Compound	Method	Remark	log10(k_1/s⁻¹), forward step, T = 200 °C	log10(k_1/s⁻¹), forward step, T = 300 °C	log10(k_1/s⁻¹), forward step, T = 400 °C	log10 of the reverse reaction rate per site in s⁻¹ at unit coverages and 300 °C
bond scission of adsorbed CCHCCH2O that gives CCHCCHO* and H* on ruthenium (10-11)	harmonic transition-state theory on r2SCAN+rVV10//rev-vdW-DF2	the same calculation in rev-vdW-DF2 missed its lab check on barriers	10.5	11.0	11.4	5.3